{"compound": "otherwise H-covered Si(001)-2×1", "system": "reaction Ge2H6(g) → GeH3* + GeH3* (dissociative adsorption) at neighbouring atoms of two dimers in one row (bare Si and bare Si), 2.36 nm² cell", "method": "transition-state theory on r²SCAN+rVV10", "remark": "this method missed its lab check on barriers; a lower path may exist", "lg(k/s⁻¹), adsorbed state → TS, at 800 °C": 9.5, "lg(k/s⁻¹), adsorbed state → TS, at 1000 °C": 9.8}